## CeO4Ti (space group P2/c)
HSE results
calculated direct band gap: 3.43 eV
calculated band gap in the presence of spin-orbit coupling: 3.19 eV